Calculated properties

According to HSE06 on r2SCAN geometries, the 96 O atoms in amorphous InGaZnO4 (cooled at 270 K/ps) (defect-free, quenched sample 7) (remark: such values missed their lab check; a learned potential made the glass) has a mean absolute ¹⁷O quadrupolar coupling constant C_Q over all sites of 3.92 MHz, a site-averaged magnitude of the ¹⁷O NMR quadrupolar coupling C_Q (46 sites with 3 metal atoms in the first coordination shell) of 5.14 MHz and a site-averaged magnitude of the ¹⁷O NMR quadrupolar coupling C_Q (48 sites with 4 metal atoms in the first coordination shell) of 2.83 MHz.